Simulation summary

NiPtPd4Tl2 in Cmmm
functional: r2SCAN
average volume per atom: 16.3 Å3/atom

RaAg2SiSe4 in I222
functional: PBEsol
average volume per atom: 26.2 Å3/atom